| formula | system | method | remark | result |
|---|---|---|---|---|
| α-cristobalite SiO₂(101) with a single-silanol density of 4.9 × 10^14 cm⁻² | etch step (*NH)3SiF + H2O(g) → (*NH)2SiF(OH) + *NH2 (H2O breaking the Si-N back bond; NH in place of three of the site's O neighbours), 1.63 nm² supercell | rev-vdW-DF2//r²SCAN+rVV10 | not checked against measurements | adsorption energy before reaction (negative if bound) -0.68 eV; reaction energy (from the separated reactants to the product) 0.06 eV; reaction energy (from the separated reactants to the product, at the best site found) -0.48 eV |
| chlorine-covered silicon (110) surface | reaction SiH4(g) + Cl* → H* + SiH3Cl(g) (exchange with a surface group; the two bonds swap partners) at a surface Si atom, 1.25 nm² supercell | RPBE//r²SCAN+rVV10 | not checked against measurements; includes the strain of a crowded layer | adsorption energy before reaction (negative if bound) 0.09 eV; reaction energy (from the separated reactants to the separated products) -0.83 eV; reaction energy (from the separated reactants to the adsorbed products, before desorption) -0.71 eV; desorption energy of the gaseous product -0.11 eV |